First-principles data

| Formula | Space group | Case | Functional | Result |
|---|---|---|---|---|
| Cd4Zn9Mn2Ge3S18 | P3m1, #156 | - | HSE | calculated min. direct gap 1.67 eV |
| Mn2IrGa | I-4m2, #119 | - | r²SCAN | theoretical density 11.12 g/cm3; energy above the convex hull of competing phases -71 meV per atom; cohesive energy per atom 4.57 eV/atom; D(EF) 0.36 per eV per atom |
| TaSbAs | C2/m | start: HSE06 | G₀W₀@HSE06 with spin-orbit coupling | G₀W₀ margin of the topological class 0.72 eV |
| InHfPSe6 | P2_1/m, #11 | no spin | r²SCAN+rVV10 | E_f -0.72 eV/atom |
| Fe3RhO6 | Ia-3, #206 | - | r²SCAN+U | energy lowering from the most stable collinear to a non-collinear spin structure 10.0 meV per magnetic atom; energy gain of noncollinear order at fixed geometry 12.2 meV per magnetic atom; stabilisation energy of non-coplanar magnetic order with respect to the lowest-energy planar or collinear order 3.1 meV per magnetic atom; energy gain ΔE of the lowest spin order identified, collinear or noncollinear, vs. the candidate's own order 10.7 meV per magnetic atom; ∠(Si, Sj) for the closest spins that are neither parallel nor antiparallel 120 °; net magnetisation per magnetic atom with non-collinear spins allowed 0.00 μ_B |
| ordered Mg0.75Zn0.25O | Cm, #8 | - | r²SCAN | magnetic moment per atom 0.00 μB per atom |
| NiF3 | C2/c, #15 | - | r²SCAN+U | magnetic moment per atom 0.25 μB per atom |
| CuBeTiPN4 | I-4, #82 | - | r²SCAN | theoretical density 4.48 g/cm3; energy above the convex hull of competing phases 126 meV per atom; cohesive energy per atom 5.28 eV/atom |